## YRhTiO5 [Cmc21]
r2SCAN results
formation energy from the elements: -2.6 eV atom⁻¹

## CrHf3N5 [Cm]
r2SCAN results
formation energy from the elements: -1.6 eV atom⁻¹